{"compound": "Sn in place of one Mo atom 4.6 Å below the Mo/Si-terminated tetragonal MoSi2(110) surface", "method": "rev-vdW-DF2", "height of Sn above the clean surface's top atoms [Å]": -4.25, "displacement of Sn from the lattice site [Å]": 0.31, "distance from Sn to the nearest Si [Å]": 2.73, "distance from Sn to the nearest Mo [Å]": 3.01, "Bader charge of Sn [e]": 0.34, "largest displacement of a host atom [Å]": 0.39}
{"compound": "Sn in place of one Ti atom 5.1 Å below the Si/Ti-terminated TiSi(210) surface", "system": "axes b < c < a", "method": "rev-vdW-DF2", "height of Sn above the clean surface's top atoms [Å]": -5.15, "displacement of Sn from the lattice site [Å]": 0.17, "distance from Sn to the nearest Si [Å]": 2.59, "distance from Sn to the nearest Ti [Å]": 3.09, "Bader charge of Sn [e]": 0.27, "largest displacement of a host atom [Å]": 0.20}
{"compound": "Sn in place of one Zr atom 1.1 Å below the Si-terminated ZrSi2(021) surface", "system": "axes c < a < b, Sn relaxes off the site", "method": "rev-vdW-DF2", "height of Sn above the clean surface's top atoms [Å]": 0.89, "displacement of Sn from the lattice site [Å]": 1.98, "distance from Sn to the nearest Si [Å]": 2.78, "Bader charge of Sn [e]": 0.39, "largest displacement of a host atom [Å]": 0.31}